Calculated properties

formula & space group & system & method & remark & result \\
\hline
hafnium dioxide (HfO$_2$) & Pca2$_1$ & Mg–Si complex (MgHf–SiHf) & r2SCAN & the host may rearrange around Mg_Hf–Si_Hf(0) & metastable (0/-) level relative to the valence band maximum 1.17 eV \\
CeS2I2 & P-1 & - & HSE06 & - & computed electronic band gap of a single layer 1.83 eV \\